DFT results

rhombohedral CGeV2 [R-3m] by PBEsol (remark: doubtful: the cell is unstable against strain in DFT) -> elastic constant C11 284.8 GPa, elastic constant C12 136.7 GPa, elastic constant C13 130.7 GPa, elastic constant C33 301.7 GPa, elastic constant C44 -12.43 GPa
BaAu2Ga2 [I4/mmm], +0.75% uniaxial strain along [001] by HSE12 -> volume 23.5 Å³ per atom
orthorhombic Ag2PbS2Te2Zn [Fmm2] by vdW-DF-cx (remark: doubtful: it includes the strain energy of another functional's geometry) -> formation energy -0.18 eV per atom
hexagonal C6NbRuW4 [P-6m2] by HSE06 -> density of states within about 0.4 eV of the Fermi level 0.251 states/eV per atom
monoclinic GeHgLi2S2Te2 [C2] by PBEsol (remark: doubtful) -> hole mass (harmonic mean over directions) 0.424 m_e
PtNi5 [P-6m2], +1.5% biaxial strain in the (0001) plane by HSE06 -> magnetic moment 0.98 μB per atom
Ag2GeSeTe [P21/m] by SevenNet-0 (machine-learned potential) (remark: without LO-TO splitting) -> highest zone-center phonon 215 cm⁻¹
Ni3Si [P63/mmc] by r2SCAN -> density of states within about 0.2 eV of the Fermi level 0.598 states/eV per atom, energy relative to the Pm-3m structure 30.64 meV/atom